r²SCAN+rVV10 predicts that interstitial Al (Al_i) in Zn5Te4Se (P3m1, no. 156) has a ΔM_tot of the cell on adding one Al atom of 0.00 μB.

r2SCAN predicts that interstitial Al (Al_i) in Hf4CN3 (R-3m, no. 166) has a ΔM_tot of the cell on adding one Al atom of 0.00 μB.